{"compound": "amorphous Si3N4", "system": "interstitial Fe, mean over sites", "method": "HSE", "remark": "this method missed its lab check in oxides; a learned potential made the glass", "ε_vert(0→+1) − E_VBM [eV]": 1.62, "vertical defect level below E_c, charge state 0 to +1 [eV]": 2.58}
{"compound": "melt-quenched amorphous tantalum hafnium oxide (Ta0.86Hf0.14O2.43)", "method": "r2SCAN with HSE06's shift", "remark": "a learned potential made the glass", "calculated optical band gap (Tauc) [eV]": 4.662, "index of refraction at 633 nm": 2.076}
{"compound": "melt-quenched amorphous lanthanum silicon oxide (Si/(La+Si) = 0.41)", "method": "r2SCAN+rVV10", "remark": "a learned potential made the glass", "average Born effective charge of La [e]": 4.05, "average Born effective charge of O [e]": -2.16, "average Born effective charge of Si [e]": 3.14}
{"compound": "melt-quenched amorphous YHfON (21.8 at.% Y, 17.9 at.% Hf, 44 at.% O and 16.3 at.% N)", "method": "r2SCAN+rVV10", "remark": "a learned potential made the glass", "density [g cm⁻³]": 7.17}